* melt-quenched amorphous InGaZnO4 (quench rate 270 K/ps), Zn atom (bonded to 4 O; 3.05 Å from the defect) at an O vacancy (charge +2; the missing O was bonded to 2 In and 1 Zn; nearest metals Zn at 2.0 Å, In at 2.5 Å, In at 2.6 Å, Zn at 2.8 Å and Zn at 3.0 Å): DFT-r2SCAN (remark: not checked against measurements; a learned potential made the glass; includes a lasting rearrangement of the glass; without the cell's charged background, about 0.2 eV higher per unit of positive charge; with the core hole its sign may differ) initial-state Zn 1s binding-energy shift (relative to its element's mean in the defect-free film) 0.23 eV, initial-state Zn 1s binding-energy shift (relative to the same atom without the defect) 0.07 eV